First-principles data

DFT-HSE06 gives La on Hf's site next to S on O's site in monoclinic HfO2 in P21/c (charge 0, spin 1/2, on the O site with 3 Hf at a mean 2.08 Å, about C1 symmetry, nucleus: La with 6 O at 2.24 to 2.45 Å and 1 S at 2.94 Å, part of the defect, 2.94 Å from the atom with the most spin) (remark: this charge is never the stable one; the isotropic part lacks core polarization) a principal ¹³⁹La hyperfine value (smallest in size) of 32.2 MHz, a principal ¹³⁹La hyperfine value (middle in size) of 32.6 MHz and a principal ¹³⁹La hyperfine value (largest in size) of 81.0 MHz.
DFT-HSE06 gives substitutional Y on the La site complexed with an O vacancy in hexagonal La2O3 in No. 164 (charge +1, spin 1/2, on the O site with 6 La at a mean 2.73 Å, about Cs symmetry, nucleus: La with 7 O at 2.35 to 2.78 Å, 6.14 Å from the atom with the most spin, mean of 2 alike) (remark: the isotropic part lacks core polarization) a principal ¹³⁹La hyperfine value (smallest in size) of 11.7 MHz, a principal ¹³⁹La hyperfine value (middle in size) of 11.8 MHz and a principal ¹³⁹La hyperfine value (largest in size) of 12.4 MHz.